Compound & System & Functional & Result \\
\hline
gaseous TeI3⁺ & singlet, cation of: tellurium triiodide & ωB97X-D3(BJ) & r(Te-I) (center to ligand) 2.608 Å; smallest ∠(I–Te–I) 100 degrees; largest I–Te–I bond angle 101 degrees \\
gaseous TeI & name: tellurium monoiodide & ωB97X-D3(BJ) & distance between the tellurium and iodine atoms 2.611 Å \\